Simulation summary

At the transition-state theory on ωB97M-V//r2SCAN+rVV10 level, bis(diethylamino)silane adsorbed on model SiOCH: methylated a-SiO2, 2.8 Si-CH3 nm⁻², 1.4 OH nm⁻² (1.45 nm² supercell, gas pressure 10 Pa) (remark: not checked against measurements; one patch of a glass that a learned potential made; the slab may have a lower form) shows a log₁₀ of the equilibrium fractional surface coverage of the undissociated molecule at 250 °C, reactions excluded of -6.0.
At the ωB97M-V//ωB97X-D3(BJ) level, gaseous Ru(NMe2) (name: (dimethylamido)ruthenium) (remark: a ground state's spin is unsure; not a one-electron transition, so may not be a spectrum's first strong band) shows a ΔE for cation relaxation from the neutral equilibrium structure of -0.04 eV.
According to a mean-field microkinetic model on optB88-vdW//rev-vdW-DF2 (worse than guessing on published processes), thermal ALD of Rh on Rh(111) from Rh(C2H4)2(acac), then NH3, then H2 (doses: 10 Pa for 2 s then 100 Pa for 10 s then 100 Pa for 10 s, with 5 s purges, acac: acetylacetonate) (remark: this model missed its lab check; the model has no sink for the precursor's carbon, so any that stays limits growth; self-limited growth) has a net growth per cycle (GPC) of Rh at 200 °C of 2.4 atoms/nm², a net growth per cycle (GPC) of Rh at 300 °C of 2.2 atoms/nm² and a net growth per cycle (GPC) of Rh at 400 °C of 3.5 atoms/nm².
At the r2SCAN meta-GGA level, a magnesium substitutional on zinc in wurtzite zinc oxide (P6_3mc, No. 186) (charge 0, C3v symmetry, atom: the defect's Mg, with 4 O as neighbours) shows an on-site force constant along the stiffest axis (all other atoms fixed) of 14.3 eV/Å², an on-site IFC (intermediate axis, other atoms fixed) of 14.2 eV/Å² and a minimum principal value of the onsite force-constant tensor Φ_ii (all other atoms clamped) of 13.0 eV/Å².
According to DFT (PBEsol), Ru (P63/mmc) (under a constant hydrostatic pressure of 8 GPa, in tension along [0001], other stresses relaxed, stress and strain counted from the hydrostatic state) (remark: past the first instability in r2SCAN) has a tensile stress (true) at 25% extension of 59.8 GPa and a tensile stress (true) at 27.5% extension of 59.2 GPa.
According to ωB97M-V//ωB97X-D3(BJ), the gas-phase ion-pair formation e⁻ + n-C4F9 → C2F5⁻ + C2F4⁺ + e⁻ (parent molecule: nonafluorobutyl radical) (remark: not checked against measurements) has a thermodynamic threshold energy at 0 K of 9.40 eV.
At the RPBE//r2SCAN+rVV10 level, the etch step *MoO + *F → MoOF(g) (the Mo is an adatom, and takes F from the terrace) on Mo(110) with 0.9 F per nm² on its terrace (1.12 nm² cell) (remark: not checked against measurements; a higher saddle may lie on the way) shows a forward activation energy of 0.18 eV and a reverse barrier from the adsorbed products of 0.61 eV.
At the ωB97M-V//PBE0-D3(BJ) level, gaseous FeF (remark: a ground state's spin is unsure) shows an energy of the broken-symmetry quartet relative to the sextet of 2.1 kJ/mol.
At the LC-ωPBE-D3(BJ)/SMD//B3LYP-D4 level, Si–N bond cleavage in Si(NH2)3-N(CH3)SiH3 (a cluster model of SiCN) by HF together with H3O⁺ in aqueous solution (extra explicit H2O: 3, etchant: 1 mol/L, preassociated, mechanism: associative) (remark: this method missed its lab check; in ωB97M-V/SMD it lies below a neighboring minimum, so is no barrier from that side) shows a G(TS4) − G(separated reactants) for H transfer at 25 °C of -132.3 kJ mol⁻¹.
At the r2SCAN meta-GGA level, an In atom (bonded to 5 O; 2.64 Å from the defect) at interstitial H (charge -1; as H on metal; nearest metals In at 1.8 Å, In at 2.0 Å, Ga at 2.1 Å, In at 2.6 Å and In at 3.5 Å) in amorphous multicomponent oxide with In, Ga and Zn cations in a mole ratio of 4:2:3 (remark: not checked against measurements; a learned potential made the glass; usually not the lowest form at this charge; without the cell's charged background, about 0.2 eV higher per unit of positive charge; with the core hole its sign may differ) shows an initial-state In 1s core-level binding energy shift relative to the In average in the defect-free film of 0.07 eV and an initial-state indium 1s core-electron binding energy minus that of the same atom without the defect of -0.14 eV.
At the LAK on r2SCAN geometries level, an O atom (bonded to 1 In, 1 Ga and 1 Zn at 1.83 to 2.08 Å) in amorphous multicomponent oxide with In, Ga and Zn cations in a mole ratio of 2:1:2 (quenched sample no. 1, free of defects) (remark: such values missed their lab check; a learned potential made the glass) shows an electric quadrupole coupling constant C_Q of the O-17 nucleus of 4.94 MHz.
According to ωB97M-V//r2SCAN+rVV10 with a CCSD(T) cluster correction, the reaction SiHCl3(g) + H* → SiHCl2* + HCl(g) (exchange with a surface group; the two bonds swap partners) at a surface Si atom on Si(110):H (1.25 nm² slab cell) (remark: not checked against measurements) has a reactant adsorption energy (negative if bound) of -0.32 eV, a reaction energy from separated reactants to separated products of 0.75 eV, an energy change from separated reactants to products still adsorbed on the surface of 0.52 eV and a desorption energy of the volatile product of 0.23 eV.